The (110) face of Nb$_3$B$_4$ (Immm, no. 71) was studied in r²SCAN, where its specific surface energy equals 2.9 J/m².
Ti3Nb (Fm-3m) was studied in r²SCAN, where its spin polarization P of the electric current (P < 0 for minority spin) equals 0.00 %, its ω$_p$,min over all directions equals 3.85 eV, its largest principal plasma frequency equals 3.85 eV, its resistivity–MFP product equals 11.3 10⁻¹⁶ Ω m², its resistivity × electron MFP, best axis equals 11.3 10⁻¹⁶ Ω m² and its ρ$_{0λ}$ along the worst transport axis equals 11.3 10⁻¹⁶ Ω m².
Within r²SCAN, Hf$_4$MnZn$_3$ (P4/mmm, no. 123) is found to have a magnetic moment per atom of 0.0 μB/atom.
beta-V2O5 (P21/m) was studied in HSE06, where its calculated band-gap energy equals 2.9 eV. When V2O5 (Pmmn) is measured, the band gap is 2.23 eV.
wurtzite-derived ZnSiN$_2$ was studied in r²SCAN+rVV10, where its highest AO figure of merit for longitudinal acoustic waves equals 1.08 10⁻¹⁵ s³/kg, its maximum n⁷p²/(ρv) for Brillouin scattering equals 11.0 10⁻⁹ m² s/kg, its pressure coefficient of the mean refractive index equals -1.71 10⁻³ per GPa and its max. stress optical coefficient (SOC) equals 3.45 per TPa.
Within HSE06, Tb$_2$TeS$_2$ (Pnma, no. 62) (temperature: 300) is found to have a component of the lattice thermal conductivity tensor along c at 300 K (DFT-HSE06, BTE) of 1.60 W/(m·K).
Sr$_2$Pb$_2$CuFeO$_6$ (Pnc2, no. 30) was studied in r²SCAN+U, where its ΔH$_f$ equals -1.9 eV/atom.
HgCd$_2$Te$_3$ (Cc, no. 9) was studied in HSE06, where its calculated min. direct gap equals 1.01 eV.
Pd$_4$Cu (I4/m, no. 87) was studied in r²SCAN, where its ρ$_{calc}$ equals 11.34 g/cm3, its energy relative to competing phases equals 8 meV/atom, its cohesive energy equals 4.10 eV/atom and its D(E$_F$) equals 0.97 per eV per atom.
HgZn$_2$S$_3$ (Fdd2, no. 43) was studied in r²SCAN+rVV10, where its calculated band-gap energy equals 1.4 eV.
AlSe (R3m) was studied in Boltzmann equation in r²SCAN+rVV10, where its wave-like tunneling fraction of the lattice thermal conductivity at 300 K from the Boltzmann transport equation with r2SCAN equals 0.12 %, its highest-to-lowest directional ratio of lattice thermal conductivity κ$_l$ at 300 K obtained by solving the BTE with r2SCAN force constants equals 18.20, its lattice contribution to the thermal conductivity along the least conducting axis at 300 K, calculated by solving the BTE with the r²SCAN functional equals 1.92 W/(m·K), its average phonon linewidth-to-frequency ratio at 300 K from the Boltzmann transport equation with r2SCAN equals 0.61 % and its isotropically averaged lattice contribution to the thermal conductivity at 300 K (vdW-corrected r2SCAN) equals 24.0 W/(m·K).
Within r²SCAN+rVV10, TaNbB (Cmcm) is found to have a volume of 14 Å³ per atom.